Calculated properties

When P63/mmc Ti3SiC2(10-12) on Fm-3m TiC(100) is calculated with r2SCAN+rVV10, the work of separation W_sep is 3.11 J m-2, the shortest film–substrate distance is 1.94 Å and the interfacial contact potential is 0.0550 eV.

When CoAl(100) [Pm-3m] grown on Cu3NbSe4(100) [P-43m], coincidence cell 2 is calculated with r2SCAN+rVV10 (remark: this method failed a lab check: work of separation), the work of separation W_sep is 2.56 J m-2.

We ran r2SCAN+rVV10 on P6222 TaGe2(0001) on I4/mmm VNi3(112) and found that its work of separation W_sep is 4.49 J m-2, its shortest film–substrate distance is 2.36 Å and its interfacial contact potential is -0.666 eV.

When P-3m1 La2O3(0001) on Fm-3m Be2C(111) is calculated with r2SCAN+rVV10, the work of separation W_sep is 1.19 J m-2, the shortest film–substrate distance is 1.62 Å and the potential step due to the interface dipole is -1.36 eV.